triclinic niobium titanium sulfide NbTiS4 (P-1, no. 2); optB86b-vdW; density of states within about 0.4 eV of the Fermi level 0.485 states/eV per atom
rhombohedral intermetallic HfTiNi3W (R3m, no. 160); r²SCAN; density of states within about 0.4 eV of the Fermi level 1.108 states/eV per atom; highest zone-centre vibration of the computed cell 334.8 cm⁻¹; energy of mixing from HfTiNi4 and HfTiW4 in the F-43m structure 122.1 meV/atom
monoclinic intermetallic Ti2TaAl3 (P2/m, no. 10); HSE12s+SOC; density of states within about 0.4 eV of the Fermi level 0.505 states/eV per atom
orthorhombic Mo2Ru2CoIrSi6 (Fmm2, no. 42), [010], [001] shear strain component = +2.4%; HSE06; density of states within about 0.4 eV of the Fermi level 0.324 states/eV per atom; energy relative to the unstrained cell 0.938 meV/atom; shear stress 0.910 GPa
tetragonal intermetallic CoAl2 (P4/mmm, no. 123); HSE06; density of states within about 0.4 eV of the Fermi level 0.274 states/eV per atom; shear modulus (Hill average) 74.94 GPa; Young's modulus (Hill average) 190.3 GPa; highest zone-centre vibration of the computed cell 419.5 cm⁻¹; Poisson's ratio (Hill average) 0.270; longitudinal speed of sound in a polycrystal 7.405 km/s
monoclinic intermetallic Mg6NbV2Pb3 (C2/m, no. 12); GGA-PBEsol; density of states within about 0.4 eV of the Fermi level 0.689 states/eV per atom; spin polarisation near the Fermi level 29.95 %; shear modulus (Hill average) 37.13 GPa; Young's modulus (Hill average) 93.32 GPa; largest spin moment on one atom 2.473 μB; Poisson's ratio (Hill average) 0.257
monoclinic WTlOIBr3 (Cm, no. 8); rVV10; density of states within about 0.4 eV of the Fermi level 0.590 states/eV per atom; shear modulus (Hill average) 19.09 GPa; Young's modulus (Hill average) 48.04 GPa; highest zone-centre vibration of the computed cell 458.1 cm⁻¹; energy of mixing from WTlOBr4 and WTlOI4 in the C2/m structure -0.425 meV/atom; Poisson's ratio (Hill average) 0.258
TiNiSi4 (C2/m); GGA-PBEsol; density of states within about 0.4 eV of the Fermi level 0.366 states/eV per atom
ZrTi3Mo6Cr2 (R3m), on the lattice of Hf3ZrMo6Cr2; HSE06; density of states within about 0.4 eV of the Fermi level 0.467 states/eV per atom
magnetite (Fe3O4), pressurized to 5 GPa; HSE06; density of states within about 0.4 eV of the Fermi level 0.224 states/eV per atom; spin polarisation near the Fermi level -100 %
L12 TaCo3; r²SCAN; density of states within about 0.4 eV of the Fermi level 0.811 states/eV per atom
hcp Sc (P63/mmc); LDA; density of states within about 0.4 eV of the Fermi level 1.643 states/eV per atom
CrC4 (P4/mnc); HSE06 (remark: doubtful); density of states within about 0.4 eV of the Fermi level 0.212 states/eV per atom; spin polarisation near the Fermi level 37.49 %; highest zone-centre vibration of the computed cell 1292 cm⁻¹; largest spin moment on one atom 3.095 μB
tetragonal intermetallic NbV2 (I4_1/amd, no. 141); r²SCAN; density of states within about 0.4 eV of the Fermi level 1.307 states/eV per atom
L12 NbCo3; AM05; density of states within about 0.4 eV of the Fermi level 1.140 states/eV per atom
trigonal tantalum titanium carbide TaTi5C6 (P-3m1, no. 164); MS-B86bl; density of states within about 0.4 eV of the Fermi level 0.201 states/eV per atom